DFT-PBEsol predicts that Rh2Pd(100) (I4/mmm, tetragonal) (8.1 Å film) has a surface energy of 2.52 J/m².
HSE12 predicts that the (311) surface of PtIn2 (Fm-3m) (5.8 Å film) (remark: doubtful: it includes the strain energy of another functional's geometry) has a surface energy of 1.20 J/m².
PET-OMat-S (machine-learned potential) predicts that a (001)-oriented surface of BaTiO3 (barium titanium oxide) (P21/m, monoclinic) (18.9 Å film) has a surface energy of 0.32 J/m².
DFT-PBEsol gives Sc3BiS6(010) (P21/m, monoclinic) (7.5 Å film) a surface energy of 0.68 J/m².